compound; system; method; remark; shortest bond length between an N atom of the adsorbate and an Sr atom of the surface [angstrom]; shortest bond length between an N atom of the adsorbate and an Ti atom of the surface [angstrom]; shortest bond length between an N atom of the adsorbate and an O atom of the surface [angstrom]
atomic N adsorbed on hydroxylated tetragonal SrTiO3(001), SrO-ended, with 3.3 OH that bridge two Sr and 3.3 lattice OH per nm²; θ = 0.83 nm⁻²; r2SCAN+rVV10; "the real surface's reconstruction is left out; the surface is metastable, as it has a lower form; a bond of the surface opens"; 2.64; 1.98; 1.30